DFT results

Q: What does LDA give for Al2Ga2PSb3 (space group Amm2)?
A: The average volume per atom is 26 Å^3/atom.

Q: What does SevenNet-0 (machine-learned potential) give for tetragonal AgAlNi (space group I4mm) (remark: doubtful: it relaxed to a cell whose proportions differ from the given one's by over 8%)?
A: The average volume per atom is 14 Å^3/atom.